First-principles data

crystal & space group & method & mean electron effective mass [m_e] \\
\hline
orthorhombic ReO2Cl3 & No. 58 & r²SCAN+rVV10 & 17.00 \\